First-principles data

| crystal | symmetry | case | functional | remark | result |
|---|---|---|---|---|---|
| bare Rh(111) substrate | - | ordered monolayer of the thiol C8H18S (R-SH → RS* + ½ H2, R = octyl) | rev-vdW-DF2 | this kind of calculation missed its lab check | packing density with the lowest energy per molecule (out of 4.02, 4.6 and 5.36) 4.02 molecules/nm² |
| gaseous CrO2Cl2⁻ | - | doublet, anion of: dichlorodioxochromium | ωB97X-D3(BJ) | - | zero-point energy 0.252 eV; lowest harmonic wavenumber 126 cm-1; highest harmonic wavenumber 1074 cm-1 |
| paired La_Hf and V_O at the 180° DW on (100) in o-Hf0.5Zr0.5O2 (Pca2_1) | - | with the tetragonal pattern reversed and the polar layers in register, cations ordered in planes that alternate along c, charge +1, defect at (0, 0, 0) and (0.25, -0.25, -0.25) of the non-polar parent's cell, 3-fold O site, one defect per 51 Å² of wall, wall moving with oxygen crossing the cation plane | PBEsol on r²SCAN+rVV10 geometries | not checked against measurements | barrier for the same area of wall without the defect 0.116 eV |
| amorphous 4:2:3 indium-gallium-zinc oxide | - | O atom (bonded to 2 In, 1 Ga and 1 Zn at 1.92 to 2.29 Å), non-defective cell, melt-quench realization 5 | r2SCAN | such values missed their lab check; a learned potential made the glass | quadrupole coupling C_Q of ¹⁷O 3.69 MHz; field-gradient asymmetry η 0.34 |
| Cu | Fm-3m | cleavage fracture on a (111) plane decorated with Zr_Cu substitutional defects, 4.52 Zr atoms/nm² (1 per 4 primitive surface cells), charge-neutral supercell, cleaved between atomic layers 2.06 Å apart | r2SCAN | - | traction (at a rigid opening of 2.2 Å) 3.42 GPa |
| gaseous GeI⁻ | - | triplet, anion of: iodogermylidyne radical | PBE0-D3(BJ)//ωB97X-D3(BJ) | the singlet is spin-contaminated, so the true gap is probably about twice this | electronic energy of the singlet relative to the triplet 0.25 eV |
| single adsorbed Ru atom on Ru(0001) surface-alloyed with Mo to 25% of the top layer | - | - | transition-state theory on PBEsol with r²SCAN+rVV10's prefactor | not checked against measurements; the added element's arrangement is assumed | rate per path of hopping in the easiest direction (25 °C) 150 s⁻¹; rate per path of hopping in the easiest direction (100 °C) 19000 s⁻¹; rate per path of hopping in the easiest direction (250 °C) 4.6e+06 s⁻¹; rate per path of hopping in the easiest direction (400 °C) 9.7e+07 s⁻¹ |
| thermal Ir ALD on Ir(111) with (EtCp)Ir(CHD) as the precursor and HCOOH as the co-reactant | - | doses: 10 Pa for 2 s then 100 Pa for 10 s, with 5 s purges, chd: 1,3-cyclohexadiene | a mean-field microkinetic model on rev-vdW-DF2 (worse than guessing on published processes) | this model missed its lab check; the model has no sink for the precursor's carbon, so any that stays limits growth; no growth of Ir, with solid C favoured; that may be false, as this functional puts deposition too far uphill | net Ir growth per cycle (100 °C) 0.00 atoms/nm²; net Ir growth per cycle (200 °C) 0.00 atoms/nm²; net Ir growth per cycle (300 °C) 0.00 atoms/nm² |
| Br in place of one Mo atom 3.1 Å below the Si-terminated tetragonal MoSi2(112) surface | - | Br relaxes off the site | RPBE on rescaled rev-vdW-DF2 geometries | the same calculation in rev-vdW-DF2 missed its lab check on pure metals; metastable, as a structure with a displaced host atom lies over 1 eV lower | substitution energy (Br taken from gaseous HBr minus ½ H2, Mo returned to solid Mo) 6.64 eV |
| Ag | Fm-3m | Sn substituting for Ag at an intrinsic stacking fault (ISF) on (111) | RPBE on rescaled r²SCAN geometries (VASP) | not checked against measurements | segregation energy (on the site nearest the fault plane, negative if bound) -0.022 eV |
| gaseous Hf(OiPr)2 | - | name: diisopropoxohafnium | ωB97X-D3(BJ) | - | Hf-O distance (center to ligand) 1.903 Å; O-Hf-O angle 142 degrees |
| parallel-plate capacitor of wurtzite-type Al0.67Sc0.33N(0001) with both Pt(111) plates grounded | - | 8 cation planes thick, ordered alloy with zigzag chains of the rarer cation, fcc Pt strained to fit the film, abrupt single-domain model, with Mg in place of all the outermost cations at its top interface, polarized toward the top interface, polarity named as it started, at the interface that the polarization points away from | r²SCAN+rVV10 | not checked against measurements; the film didn't stay uniform, so its phase and any polarization are only the starting ones | distance from the film's outermost cations to the electrode's first plane 2.57 Å; buckling of the electrode's first plane 0.41 Å; Bader charge of the nearer half of the electrode 0.50 e/nm²; mean Bader charge of the film's outermost N -1.84 e; greatest height of the film's N beyond its outermost cations 0.49 Å |
| amorphous TiO2 with 4.1 OH per nm² | - | tetrakis(dimethylamido)hafnium adsorbed on a full inhibitor layer of butylphosphonic acid (bound by BuPO3H2 + OH* → PC4H10O3* + H2O; 3.4 per nm²), 1.46 nm² cell, gas at 10 Pa | transition-state theory on rev-vdW-DF2//r²SCAN+rVV10 | not checked against measurements; one patch of a glass that a learned potential made; with estimated vibrations | log10 of the equilibrium fractional coverage by the intact molecule, ignoring reactions (250 °C) -7.5 |
| slab model of the orthorhombic Pca21 Hf0.5Zr0.5O2 (001) surface (free-standing, 6 cation layers) | - | polar c axis, alternating Hf and Zr planes, 4 H2O adsorbed on each surface per 26 Å² cell, surfaces labeled by the as-cut polarization | LDA on r²SCAN+rVV10 geometries | not checked against measurements; the film left that phase as it relaxed, and what it became depends on the search | excess energy per surface area (mean of both faces, relative to the crystal and free H2O at 0 K) -1.770 J/m²; energy relative to the bulk monoclinic (P21/c) phase and free H2O at 0 K -443.0 meV per cation |
| CuAl2 intermetallic | I4/mcm | (001) slab, outer planes as cut: Al4/Cu2/Al4/Cu2 at depths of 0.0/1.2/2.4/3.7 Å, axes: 6.0 × 6.0 × 4.9 Å | r²SCAN+rVV10//rev-vdW-DF2 | not checked against measurements | work function 3.99 eV |
| barium nickel boride BaNi12B6 | R-3m | r2SCAN-relaxed structure | r2SCAN | - | ballistic conductance per area (across the (0001) plane) 0.439 ×10¹⁵ S/m²; ballistic conductance per area (across the (10-10) plane) 0.495 ×10¹⁵ S/m²; ballistic conductance per area (across the (11-20) plane) 0.486 ×10¹⁵ S/m²; ballistic conductance per area (across the (10-11) plane) 0.459 ×10¹⁵ S/m² |
| gas-phase dissociative electron attachment e⁻ + MoCl(NCMe)2 → Mo(NCMe)2⁻ + Cl | - | NCMe: acetonitrile | B2GP-PLYP-D3(BJ)//ωB97X-D3(BJ) | not checked against measurements | thermochemical threshold energy at 0 K 4.01 eV |
| additional lithium atom in the amorphous ZnSnO3 matrix | - | q = +1, midgap Fermi level, mean over the most stable site in each supercell | PBEsol on r²SCAN geometries | not checked against measurements; a learned potential made the glass | solution energy (against bulk Li) -3.49 eV; solution energy (against a free Li atom) -5.17 eV |
| aluminum nitride AlN | - | nitrogen-site germanium (Ge_N), charge -1, atom: Ge with 4 Al at 2.20 to 2.23 Å, part of the defect | r2SCAN | - | Bader charge of Ge (ground state) -2.71 e |
| wurtzite ZnO | P63mc | interstitial Cr, in the lowest form on its migration path | r2SCAN | the supercell may bias an open shell's anisotropy; not checked against measurements | lowest principal value of the elastic dipole (positive if it expands the crystal) (charge +3, Fermi level at the valence band top) 11.7 eV; middle principal value of the elastic dipole (positive if it expands the crystal) (charge +3, Fermi level at the valence band top) 18.7 eV; highest principal value of the elastic dipole (positive if it expands the crystal) (charge +3, Fermi level at the valence band top) 18.7 eV |
| hydroxylated α-cristobalite SiO2(101) (single silanols, 4.9 OH/nm²) | - | adsorbed product of the step O-H* + SiMe3Cl → O-SiMe2Cl* + CH4, surface concentration Γ = 0.61 nm⁻² | r²SCAN on r²SCAN+rVV10 geometries | the product may have lower forms | shift of the vacuum level by the adsorbate (relative to the adsorbate-free surface) -0.32 eV |
| substitutional B at the Al site 2.1 Å below the Al/Co-terminated CoAl(110) surface | - | - | rev-vdW-DF2 | - | height of B above the clean surface's top atoms -2.24 Å; displacement of B from the lattice site 0.12 Å; distance from B to the nearest Co 2.13 Å; Bader charge of B -0.24 e; largest displacement of a host atom 0.36 Å |
| clean molybdenum (110) surface | - | reaction [C4H9S]* + Mo(PhEt)2 → [C4H9S]Mo(PhEt)* + PhEt (Mo(PhEt)2 = bis(ethylbenzene)molybdenum) at a full inhibitor layer of butanethiol (bound by BuSH → C4H9S* + ½ H2; 5.9 per nm²), less one molecule per cell,, cell footprint 1.54 nm² | optB88-vdW//r²SCAN+rVV10 | not checked against measurements; a structure isn't fully relaxed; from a constrained structure, not a true saddle; its electronic state is in doubt | transition-state energy (relative to the separated reactants) 4.56 eV |
| amorphous InGaZnO4 (a-InGaZnO4) | - | O atom (neighbours Zn at 1.93 Å (which has 4 O), Zn at 1.99 Å (4 O), Zn at 2.17 Å (4 O), In at 2.21 Å (4 O); 2.41 Å from the defect) at an O vacancy holding two H (charge +1; as two H on metals; the missing O was bonded to 2 In, 1 Ga and 1 Zn; nearest metals In at 2.1 Å, Zn at 2.2 Å, Ga at 2.3 Å, In at 2.7 Å and Zn at 3.1 Å) | HSE06 on r²SCAN geometries | a learned potential made the glass; the structure isn't a minimum in HSE06; this form is never the stable one in HSE06 | net s spin on the atom (in its PAW sphere) 0.007 electrons; net p spin on the atom (in its PAW sphere) 0.130 electrons |